Calculated properties

At the LDA level, a neutral Ru vacancy in a sheet of RuTlOCl4 (28-atom cell, from the pure elements) (remark: doubtful: it includes the strain energy of another functional's geometry) shows an E_f of 5.73 eV.
According to HSE06, a neutral vacant nickel site in La2Ni in C2/m (30-atom host supercell, La-rich regime) (remark: doubtful: it includes the strain energy of another functional's geometry) has an E_f of 0.17 eV.
According to r2SCAN+SOC, a neutral vacant nickel site (site 3 of 3) in NbNi7 in P-6m2 (24-atom host supercell, Nb-rich regime) (remark: doubtful: it includes the strain energy of another functional's geometry) has an E_f of 1.43 eV.
At the HSE06 level, a neutral vacant nickel site in HfZr2Ni4Bi4 in Fmm2 (pure-element reservoirs, 33-atom supercell) (remark: doubtful: it includes the strain energy of another functional's geometry) shows an E_f of 1.36 eV.
According to r2SCAN+SOC, a neutral gold-on-platinum antisite in CaPt4Au8 in C2/m (pure-element reservoirs, 26-atom supercell) (remark: doubtful: it includes the strain energy of another functional's geometry) has an E_f of 0.06 eV.
According to PET-OMat-S (machine-learned potential), a neutral vacant lanthanum site in LaScNi4 in F-43m (pure-element reservoirs, 24-atom supercell) has an E_f of 0.45 eV.
At the PET-OMat-S (machine-learned potential) level, a neutral boron interstitial in USiSe in I4/mmm (pure-element reservoirs, 30-atom supercell) shows an E_f of 1.01 eV.
At the r²SCAN level, a neutral vacant vanadium site in TaNb4VC3 in P1 (pure-element reservoirs, 36-atom supercell) shows an E_f of 4.60 eV.
At the PET-OMat-S (machine-learned potential) level, a neutral vacant vanadium site (site 3 of 3) in ordered V3W0.5Mo0.5 in P4/mmm (pure-element reservoirs, 32-atom supercell) shows an E_f of 2.87 eV.
At the HSE06 level, a neutral iridium-on-gallium antisite in FeIrGa in P-62m (pure-element reservoirs, 27-atom supercell) (remark: doubtful: it includes the strain energy of another functional's geometry) shows an E_f of 1.10 eV.
At the PET-OMat-S (machine-learned potential) level, a neutral scandium-on-magnesium antisite in Mg3Sc3Rh2 in P-62m (pure-element reservoirs, 24-atom supercell) shows an E_f of 0.21 eV.
According to MS-PBEl, a neutral Ga interstitial in GaAl2PSb2 in P3m1 (54-atom cell, from the pure elements) (remark: doubtful: it includes the strain energy of another functional's geometry) has an E_f of 1.44 eV.
According to HSE06, a neutral vacant tantalum site in TaRu3 in P6_3/mmc (24-atom host supercell, Ru-rich regime) (remark: doubtful: it includes the strain energy of another functional's geometry) has an E_f of 3.66 eV.
According to GGA-PBEsol, a neutral Ge-on-Si antisite (site 1 of 2) in Ge3Si2 in I-4m2 (30-atom cell, Si-rich) has an E_f of -0.05 eV.
At the r²SCAN level, a neutral vacant boron site in Pt5B2 in P-1 (28-atom host supercell, B-rich regime) shows an E_f of 0.94 eV.
According to r²SCAN, a neutral Hf vacancy (next to 3 C and 3 N) in CrHfCN in P3m1 (48-atom cell, from the pure elements) (remark: doubtful) has an E_f of 6.72 eV.